{"compound": "WReS4", "system": "sheet, +2% uniaxial strain along a shortest lattice vector, other dimensions held", "method": "DFT (LDA)", "theoretical band gap E_g [eV]": 0.00}
{"compound": "magnesium cadmium oxide (Mg₃Cd₂O₅)", "space_group": "No. 166", "method": "DFT (PBE)", "theoretical band gap E_g [eV]": 1.77}
{"compound": "HfZrTiSiO₈", "space_group": "No. 119", "method": "HSE03", "theoretical band gap E_g [eV]": 5.09}
{"compound": "A-type dysprosium oxide", "experimental value": "Dy2O3 (Ia-3): band gap 4.8 eV", "method": "DFT (r2SCAN)", "theoretical band gap E_g [eV]": 0.53}